DFT results

one H₂S molecule on free-standing 1L h-BN with a double-ring V10 pore, its 8 pore-edge atoms each carrying one H, relaxed defect has inequivalent sides, one taken as the top by transition-state theory on RPBE-D3(0) on r²SCAN+rVV10 geometries (remark: not checked against measurements; rough, by a factor of ten or more; no tunnelling) → log10 of the rate of crossing the barrier through the sheet in s⁻¹ (per opening, from the gas at 1 bar, 25 °C) 4.5, log10 of the rate of crossing the barrier through the sheet in s⁻¹ (per opening, from the gas at 1 bar, 400 °C) 5.2
wurtzite GaN (space group P6₃mc), substitutional Ge impurity at the Ga site neighboring a substitutional Ca impurity at the Ga site, charge +1, spin 1/2, about C1 symmetry, nucleus: Ga with 4 N at 1.92 to 1.98 Å, 1.98 Å from the atom with the most spin by DD-PBE0 on HSE06 geometries → quadrupole coupling eQVzz/h of ⁶⁹Ga 25.3 MHz, net spin on the atom (in its Voronoi cell) -0.005 electrons
InP(110) (clean surface), surface In atom (bonded to 3 P, and to O of the adsorbate; 0.2 Å below the adsorbate-free surface's top heavy atom) beside the adsorbed product of the step H2O → OH* + H* (H2O dissociates at a bond to H), θ = 0.68 nm⁻² by r²SCAN+rVV10 (remark: the product may have lower forms) → shortest bond length In-P 2.52 Å, longest bond length In-P 2.66 Å, bond length In-O (to the adsorbate) 2.01 Å
amorphous Ga-Zn-O with Ga:Zn = 1:2, Ga atom (neighbours O at 1.83, 1.83, 1.84 and 1.92 Å; nearest metal Zn at 3.05 Å), non-defective cell, melt-quench realization 3 by r²SCAN ΔSCF (remark: not checked against measurements; a learned potential made the glass) → core-level Ga 2p binding-energy shift (relative to its element's mean in the defect-free film) -0.33 eV
amorphous SiO₂ with a surface OH concentration of 4.1 per nm², reaction O-H* + SiH2(NEt2)2 → O-SiH2(NEt2)* + HNEt2 (first ligand exchange), surface cell area 1.45 nm² by HSE06-D3(BJ)//r²SCAN+rVV10 (remark: r2SCAN+rVV10 missed its lab check on barriers; a higher saddle may lie on the way; one patch of a glass that a learned potential made; the by-product is still bonded) → reverse barrier (largest rise from a minimum to a saddle) 0.21 eV
diamond (C), substitutional In impurity, charge +1, spin 1, about C3v symmetry, nucleus: C with 4 C at 1.48 to 1.56 Å, 1.48 Å from the atom with the most spin, mean of 3 alike by HSE06 → isotropic ¹³C hyperfine coupling a -7.69 MHz, axial ¹³C hyperfine coupling b (A∥ = a + 2b) 1.10 MHz, net spin on the atom (in its Voronoi cell) 0.003 electrons, net s spin on the atom (in its PAW sphere) -0.002 electrons, net p spin on the atom (in its PAW sphere) -0.001 electrons
Al(C2H5)2Cl adsorbed on Al/Ru-terminated RuAl(110) by detailed balance with unit sticking on optB88-vdW//rev-vdW-DF2 (remark: the same calculation in rev-vdW-DF2 missed its lab check on binding energies; some starts fell apart, so it may be short-lived) → log10 of the desorption rate constant in s⁻¹ (200 °C) -5.2, log10 of the desorption rate constant in s⁻¹ (300 °C) -1.0, log10 of the desorption rate constant in s⁻¹ (400 °C) 1.9
hafnon (HfSiO₄), substitutional La impurity at the Hf site, charge 0, spin 1/2, about C1 symmetry, nucleus: O with 1 Si at 1.64 Å and 2 Hf at 2.12 to 2.27 Å, 2.7 Å from the atom with the most spin by r²SCAN on HSE06 geometries (remark: the defect's images may have set the spin's place; in a test radical the isotropic part was over 25% off the all-electron value) → isotropic ¹⁷O hyperfine coupling a -5.68 MHz, axial ¹⁷O hyperfine coupling b (A∥ = a + 2b) -2.43 MHz
amorphous Ga-Zn-O with Ga:Zn = 5:1, O atom (bonded to 3 Ga; 2.73 Å from the defect) at an O vacancy (charge +2; the missing O was bonded to 3 Ga; nearest metals Ga at 1.8 Å, Ga at 1.9 Å, Ga at 2.6 Å, Ga at 3.2 Å and Ga at 3.3 Å) by HSE06 on r²SCAN geometries (remark: such values missed their lab check; a learned potential made the glass; includes a lasting rearrangement of the glass) → quadrupole coupling C_Q of ¹⁷O 5.75 MHz
beta-Si₃N₄ (space group P6₃/m), substitutional Ir impurity at the Si site, charge -1, spin 1, about Cs symmetry, nucleus: Si with 4 N at 1.66 to 1.73 Å, 3.17 Å from the atom with the most spin by HSE06 (remark: the ground state is unsure) → net spin on the atom (in its Voronoi cell) 0.021 electrons, net s spin on the atom (in its PAW sphere) 0.001 electrons, net p spin on the atom (in its PAW sphere) 0.005 electrons, net d spin on the atom (in its PAW sphere) 0.008 electrons
hydroxylated (1̄11) face of monoclinic-phase ZrO₂ bearing 4.5 bridging OH groups per square nanometer, surface Zr atom (bonded to 6 O, and to I of the adsorbate; 1.6 Å below the adsorbate-free surface's top heavy atom) beside intact adsorbed EtI, θ = 0.75 nm⁻² by HSE06 ΔSCF on r²SCAN+rVV10 geometries (remark: its lab check passed, but had no case like this; its calibration, in a metal, may not carry over; less sure for a transition metal in a compound) → core-level Zr 3d5/2 binding energy (from the vacuum level of the adsorbate-free surface, calibrated to one measured line) 185.86 eV
gaseous NbF3(OtBu), name: (tert-butoxo)trifluoroniobium by ωB97M-V//ωB97X-D3(BJ) (remark: not checked against measurements) → adiabatic ionization energy 6.79 eV